1. Zn4SSe2Te (Pmm2), +1.2% [100]/[010] shear strain: PET-MAD-S 1.6 (machine-learned potential) (remark: without LO-TO splitting) top zone-centre optical mode 290 1/cm
2. MgZnSn2P3Sb (P1): PBEsol bulk modulus K 58 GPa
3. K3MgZnBiO6 (C2): HSE06 computed VBM–CBM gap 3.30 eV
4. IrNi7 (Fm-3m): PBEsol+SOC computed VBM–CBM gap 0.00 eV
5. SnGe2N4 (Imma), under biaxial strain of +1% in the (010) plane: PET-OMat-S (machine-learned potential) strain energy Es 3.116 meV/atom, mean in-plane stress (negative in compression) 4.422 GPa
6. TaWV2C4 (P3m1): PET-OMat-S (machine-learned potential) enthalpy of formation -0.21 eV atom⁻¹
7. LiNbPtZn (F-43m): PET-OMat-S (machine-learned potential) volume 14.9 Å3/atom
8. ZrSn2S3Se3 (R3): OFR2 effective mass of electrons 0.56 m0
9. Rh3CuAl4 (P4/mmm): SCAN (remark: doubtful: it includes the strain energy of another functional's geometry) enthalpy of formation -1.07 eV atom⁻¹
10. Fe3Co4Ge (P4/mmm): PET-OMat-S (machine-learned potential) lowest zone-centre optic mode frequency (negative when imaginary) 123.9 1/cm
11. MgSnTe2 (R-3m), at 1 gigapascals: HSE12s D(E) averaged from about 0.2 eV below to about 0.2 eV above EF 0.015 states/eV per atom
12. NbWMo2 (F-43m): mBEEF D(E) averaged from about 0.2 eV below to about 0.2 eV above EF 0.482 states/eV per atom, mean magnitude of the group velocity on the Fermi surface 7.488 10⁵ m/s
13. pyrochlore Lu2Ti2O7 (Fd-3m): PBEsol (remark: without LO-TO splitting) top zone-centre optical mode 786 1/cm
14. AgGaSe2O8 (C2/m), under biaxial strain of -2% in the (001) plane: HSE06 computed Eg (direct) 3.537 eV
15. LaAu2Sn2 (P21/m): PET-OMat-S (machine-learned potential) volume 25.0 Å3/atom
16. InGa2BP4 (R3m), ε_biax = +1% in the (0001) plane, all other strains zero: PET-OMat-S (machine-learned potential) (remark: without LO-TO splitting) top zone-centre optical mode 701 1/cm